Within r²SCAN on r²SCAN+rVV10 geometries, a free-standing (011) film of 8 cation layers cut from polar orthorhombic (Pca21) Hf0.5Zr0.5O2 (polar axis c, Hf and Zr in alternate planes, with 5 H2O taken up on each face per 37 Å² cell) (remark: not checked against measurements; some molecules are loosely bound and turn easily; sensitive to the arrangement of H) is found to have an electron potential energy in vacuum outside the positive polar surface minus that outside the negative one of -2.75 eV.
Within HSE06 on r²SCAN geometries, a Zn atom (neighbours O at 1.90, 1.95, 2.03 and 2.14 Å; H at 2.02 Å; nearest metal Zn at 2.83 Å; 2.02 Å from the defect) at interstitial H (charge 0; as H on metal; nearest metals Zn at 1.7 Å, Zn at 2.0 Å, Zn at 2.0 Å, Zn at 2.7 Å and Zn at 3.1 Å) in amorphous ternary oxide containing indium and zinc in a mole ratio of 1 to 3 (remark: a learned potential made the glass; the structure isn't a minimum in HSE06; this form is never the stable one in HSE06) is found to have an atomic s spin population ρ_s in the PAW sphere of -0.005 electrons, a n_p↑ − n_p↓ within the atomic PAW sphere of -0.005 electrons and a net spin of d character in the atom's projector augmented-wave sphere of 0.015 electrons.
a bilayer of α-In2Se3-type Ga2S3 (fourfold side down) on α-In2Se3-type Ga2S3 (fourfold side up) in AcBbA CbBaC stacking (stacking order: bottom → top, anions: uppercase) was studied in HSE06-D3(BJ) on r²SCAN+rVV10 geometries (remark: not checked against measurements; sensitive to the layer spacing, which this method didn't relax), where its energy relative to AcBbA BaAcB stacking equals -2.63 meV per unit cell.
Within RPBE ΔSCF on r²SCAN+rVV10 geometries, a W atom (bonded to 6 F, and to Mo of the surface) of intact adsorbed WF6 on bare Mo(110) (coverage 0.89 per nm²) (remark: not checked against measurements; partly dissociated, with a bond stretched by over 18%; at best metastable, as a reacted form is lower; less sure for a transition metal in a compound) is found to have a W 4f7/2 binding energy shift relative to W bonded to 6 F in gas-phase WF6, with the work function of the adsorbate-free surface added of -7.32 eV.
Within CCSD(T)//PBE0-D3(BJ), the gas-phase reaction GaH2(hmds) → GaH + SiMe3(NHSiMe3) (hmds: bis(trimethylsilyl)amido) (remark: not checked against measurements) is found to have an enthalpy of reaction at 298 K of 114.5 kJ mol⁻¹.
Within CCSD(T)//ωB97X-D3(BJ), the gas-phase dissociative ionization e⁻ + InCl2(NMe2) → InCl(NMe2)⁺ (as loosely held pieces) + Cl + 2 e⁻ (remark: not checked against measurements) is found to have a thermochemical onset at 0 K of 9.00 eV.
a single gas-phase pair of neutral Mo and Hg atoms (lowest-energy state found, with respect to the isolated atoms) was studied in scalar-relativistic MP2 (remark: not checked against measurements), where its interaction energy ΔE_int at 0.8 Å equals 727.7 eV, its interaction energy ΔE_int at 0.9 Å equals 440.4 eV, its interaction energy ΔE_int at 1 Å equals 273.7 eV, its interaction energy ΔE_int at 1.1 Å equals 174.5 eV, its interaction energy ΔE_int at 1.2 Å equals 113.8 eV and its interaction energy ΔE_int at 1.3 Å equals 75.74 eV.
Within r2SCAN meta-GGA, an extra Ca atom in organosilicate glass (SiCOH) with one methyl group to each Si (charge +2, mean over cells) (remark: the glass is a bond-switching model) is found to have a Bader atomic charge of Ca at the migration starting point of 1.67 e, a total magnetic moment in the initial state of migration of 0 Bohr magnetons, a NN distance of Ca (initial state, IS, of the migration path) of 2.34 Å and a distortion energy of the amorphous matrix in the initial state of migration of 1.67 eV.
Within RPBE ΔSCF on r²SCAN+rVV10 geometries, an O atom (bonded to C, and to Si of the surface) of intact adsorbed CF3COOH on bare NiSi (010) substrate (Pnma axes, b < a, c) (coverage 0.89 × 10¹⁴ cm⁻²) (remark: not checked against measurements; the thin slab distorts; the surface is metastable, as it has a lower form; at best metastable, as a reacted form is lower) is found to have an O 1s CLS vs. C-bonded O in gas-phase CF3COOH (WF of the adsorbate-free surface added) of -2.90 eV.
Within RPBE//rev-vdW-DF2, the reaction Pt(MeCp)(CH3)3* → Pt(CH3)3* + (MeCp)* on Si-terminated PtSi(011) (axes b < a < c) (remark: this method puts whole depositions too far uphill) is found to have a reaction energy E_rxn, non-interacting separate adsorbates of -1.54 eV.
the loss of one O atom from adsorbed RuO2 to the Ru(10-15) surface, leaving RuO* and O* was studied in harmonic transition-state theory on optB88-vdW//rev-vdW-DF2 (remark: the same calculation in rev-vdW-DF2 missed its lab check on barriers), where its log₁₀ of the forward rate constant k_f (s⁻¹) at 200 °C equals 9.1, its log₁₀ of the forward rate constant k_f (s⁻¹) at 300 °C equals 9.8, its log₁₀ of the forward rate constant k_f (s⁻¹) at 400 °C equals 10.2, its log10 of the reverse rate coefficient in s⁻¹ per surface site at 300 °C, for unit coverages of the reacting species equals 5.0 and its base-10 logarithm of the reactive sticking coefficient at 300 °C equals 0.0.
a regular Al-O bond near the interface of amorphous Al2O3 on amorphous In3GaZn2O8 (0.0 Å into the amorphous Al2O3 from interface 1, total charge 0, reaction: among the atoms of Al-O + HF, a step that breaks Zn-O, Zn-O, O-H, O-Al and Al-O and forms Ga-O, Zn-O, Zn-O, Zn-O, O-H and Al-O) was studied in r²SCAN + transition-state theory with a kT/h prefactor (remark: one path at one site in one model; a more direct path may be much lower; may include a change elsewhere in the stack; not checked against measurements), where its lg(k_f/s⁻¹), ZPE-corrected, at 125 °C equals 6.9, its lg(k_f/s⁻¹), ZPE-corrected, at 400 °C equals 9.6, its base-10 logarithm of the reverse rate constant (s⁻¹) including zero-point energy at 125 °C equals 4.4 and its base-10 logarithm of the reverse rate constant (s⁻¹) including zero-point energy at 400 °C equals 8.1.
Within HSE06 (relaxed in HSE06), missing oxygen atom in the amorphous Ga2O3 network (180-atom cell, configuration 3, Fermi energy at the conduction band edge, ½O2 reference) (remark: a learned potential made the glass; not checked against measurements) is found to have a minimum formation energy among the sites for charge +2 of 3.56 eV and a minimum formation energy among the sites for charge 0 of 2.92 eV.
Within DD-RSH-CAM, Er_Zr in zirconium orthosilicate (ZrSiO4) (space group I4_1/amd, No. 141) is found to have a shortest Er–O separation, defect charge +1 of 2.15 Å, an Er displacement from the ideal lattice site, charge state +1 of 0.22 Å, a shortest Er–O separation, defect charge 0 of 2.16 Å, an Er displacement from the ideal lattice site, charge state 0 of 0.12 Å, a shortest Er–O separation, defect charge -1 of 2.24 Å and an Er displacement from the ideal lattice site, charge state -1 of 0.00 Å.
the reaction 2 Ru(dmbd)(CO)3(g) + 3 SiH2I2(g) → Ru2Si3(s) + 6 C2H2(g) + 6 CO(g) + 7 H2(g) + 3 I2(g) (dmbd: 2,3-dimethylbutadiene) was studied in ωB97M-V with measured sublimation enthalpies and rev-vdW-DF2's formation energy of the solid (remark: this method missed its lab check), where its ΔH_r at 298 K equals 17.53 eV.
the reaction Zn(C2H5)* + H* → Zn* + C2H6* on Rh(111) was studied in r²SCAN+rVV10//rev-vdW-DF2 (remark: the same calculation in rev-vdW-DF2 missed its lab check; a lower path, on which other bonds change too, may exist; the slab's lower magnetic state isn't used), where its E_act vs. separately adsorbed reactants equals 1.20 eV.
Within DD-r²SCAN, Cd_In in c-indium(III) oxide (ground-state structure at each charge state q) (remark: not checked against measurements) is found to have a relaxation volume in charge state 0 of 2.5 Å3.
An O atom (bonded to 1 In and 3 Zn; to 3 Zn without the defect; 2.62 Å from the defect) at interstitial H (charge -1; as H on metal; nearest metals Zn at 1.7 Å, In at 2.0 Å, In at 2.6 Å, Zn at 3.0 Å and Ga at 3.1 Å) in In-Ga-Zn oxide (amorphous, 5:1:6 metal atomic ratio) was studied in r2SCAN meta-GGA (remark: such values missed their lab check; a learned potential made the glass; usually not the lowest form at this charge), where its ¹⁷O C_Q equals -1.57 MHz and its electric-field-gradient (EFG) asymmetry η equals 0.88.
Within HSE06 on r²SCAN geometries, an O atom (bonded to 2 In and 2 Zn; 3.32 Å from the defect) at an O vacancy holding one H (charge -1; as H on metal; the missing O was bonded to 2 In and 1 Ga; nearest metals Ga at 2.1 Å, Ga at 2.3 Å, In at 2.6 Å, In at 2.8 Å and In at 3.5 Å) in InGaZnO4 in the amorphous state (remark: such values missed their lab check; a learned potential made the glass; it may ionize in a larger cell; metals trap two of the electrons, and in HSE06 such forms are almost never as stable as charge +1) is found to have a ¹⁷O C_Q of -1.52 MHz.
Within PBE0-D3(BJ)//ωB97X-D3(BJ), the gas-phase ion-pair formation e⁻ + ZnEtBr → ZnEt⁺ + Br⁻ + e⁻ (remark: not checked against measurements) is found to have a thermochemical onset at 0 K of 7.76 eV.
Within PBEsol on rescaled r²SCAN geometries, a freestanding 1.09-nm-thick (010)-oriented thin film of titanium monosilicide (TiSi) (space group Pnma, No. 62) (thickness 6 ML, temperature 300 K, current direction [100]) (remark: not checked against measurements) is found to have a ballistic conductance per unit width G/W of 3.48 G₀/nm, a ballistic Landauer conductance per cross-sectional area G/A of 0.249 ×10¹⁵ S/m², a specific ballistic conductance (G/A) divided by its bulk value of 0.980 and a σ/σ_bulk in the constant relaxation time approximation with τ = τ_bulk of 0.456.
Within HSE06 hybrid DFT, a C dangling bond (backed by three Si) near the interface of SiO2 on the polar faces of 4H-SiC (0.9 Å into the 4H-SiC from interface 2, the C face, (000-1), of 4H-SiC against SiO2) (remark: one site in one model; this method failed its lab check) is found to have a vertical (0 → -1) level relative to the valence band maximum of 4H-SiC of 2.48 eV, a relaxation energy after the vertical transition from charge 0 to -1 of 0.61 eV, a vertical (-1 → 0) level relative to the valence band maximum of 4H-SiC of 1.25 eV, a relaxation energy after the vertical transition from charge -1 to 0 of 0.62 eV and a mass-weighted distortion ΔQ (0/-1) of 1.3 amu^½ Å.
an isolated pair of neutral P and Pt atoms (lowest electronic state found, spin-unrestricted) was studied in scalar-relativistic r²SCAN, where its N_α − N_β at R = 1.2 Å equals 1, its N_α − N_β at R = 1.3 Å equals 1, its N_α − N_β at R = 1.4 Å equals 1, its N_α − N_β at R = 1.5 Å equals 1, its N_α − N_β at R = 1.6 Å equals 1 and its N_α − N_β at R = 1.8 Å equals 1.
Within transition-state theory on optB88-vdW//r²SCAN+rVV10, the reaction C5H13O2Si* → C3H7* + C2H6O2Si* at a full inhibitor layer of trimethoxy(propyl)silane (bound by Si(nPr)(OMe)3 → SiC5H13O2* + CH3O*; 1.3 per nm²) on bare TiSi2 (C54) (001) (surface cell area 1.57 nm²) (remark: r2SCAN+rVV10 missed its lab check on layers' densities and losses; other bonds change too; the products may lie far above their lowest places; the slab has a lower form) is found to have a log10 of the reverse rate constant in s⁻¹ at 250 °C of 3.7.
Within PBEsol on r²SCAN geometries, the recoil ejection of H from the surface of pristine W(110) after an uptake of 4.7 H atoms nm⁻² (topmost H, bonded to 3 W atoms of the slab, initial velocity along the outward normal, 0.85 nm² supercell, T = 0 K) (remark: the same calculation in r2SCAN missed its lab check on differences between elements' cohesive energies) is found to have an energy required to fully detach neutral H without re-optimisation of any atomic positions of 3.24 eV.
Within scalar-relativistic CCSD(T), a single gas-phase pair of neutral Ag and Tl atoms (lowest-energy state found, with respect to the isolated atoms) (remark: not checked against measurements) is found to have an interaction energy ΔE_int at 0.9 Å of 504.2 eV and an interaction energy ΔE_int at 1.1 Å of 209.7 eV.
N2 dissociation (N2* → 2 N*) on Ir(111) with 3.9 preadsorbed NH per nm² (supercell area of 1.03 nm²) was studied in optB88-vdW//rev-vdW-DF2 (remark: not checked against measurements; the layer rearranges into a lower form than its reference; the search may have missed a lower arrangement of the layer), where its reaction energy E_rxn, non-interacting separate adsorbates equals 0.57 eV.
an isolated pair of neutral Sr and Te atoms (lowest electronic state found, head-on collision, by centre-of-mass energy) was studied in scalar-relativistic r²SCAN (remark: not checked against measurements), where its apsis of the collision at 1000 eV equals 0.699 Å and its apsis of the collision at 3000 eV equals 0.4915 Å.
the reactant complex of the gas-phase ligand exchange Ru(EtCp)(dmpd) + AlH3 → RuH(EtCp) + AlH2(dmpd) (singlet; dmpd: 2,4-dimethylpentadienyl) was studied in PBE0-D3(BJ)//ωB97X-D3(BJ) (remark: not checked against measurements), where its ΔH_298 with respect to the isolated reactants equals -87.4 kJ mol⁻¹.
gaseous MoO(OH)⁺ (triplet, cation of: hydroxooxomolybdenum) was studied in ωB97X-D3(BJ), where its shortest Mo–O bond length (central atom to ligand) equals 1.622 Å, its maximum centre-to-ligand Mo–O distance equals 1.837 Å and its O–Mo–O valence angle equals 133 deg.
one Na atom on free-standing monolayer 1H-TaS2 with O in place of one S of the upper face (at the transition state for passing through) was studied in rev-vdW-DF2, where its z coordinate relative to the sheet's mid-plane equals -0.67 Å, its Bader charge on the Na atom equals 0.82 e, its local magnetic moment on the Na atom from Hirshfeld partitioning equals 0.00 Bohr magnetons, its total magnetization equals 0 Bohr magnetons, its closest Na–O distance equals 2.29 Å and its closest Na–S distance equals 2.52 Å.
Within LDA on r²SCAN+rVV10 geometries, a polar o-phase (Pca21) ZrO2 (011) film with 8 layers of metal ions and vacuum on both sides (polar direction c, O exchanged for NH at a coverage of 1 per 38 Å² per face, face signs follow the as-cut polarization) (remark: not checked against measurements; the film left that phase as it relaxed, and what it became depends on the search; sensitive to the arrangement of H) is found to have an electron potential energy in vacuum outside the positive polar surface minus that outside the negative one of 0.00 eV.